Calculated properties

Q: What does HSE06 hybrid DFT give for the (11-1) facet of Sr5Ge2N6 [No. 15] (outermost layer Sr, subsurface N, from the bulk band edges)?
A: The CBM depth below vacuum is 0.34 eV.